Simulation summary

A defect pair of an Al substitutional on Zn and the O self-interstitial in IGZO (#10) (Ga and Zn ordered in rows, charge +1, C1 symmetry, local vibrational mode: the highest of 4, mainly a stretch of O-O) was studied in PBEsol at r2SCAN's lattice (remark: its lab check passed, but had no case like this), where its harmonic wavenumber equals 922 cm⁻¹.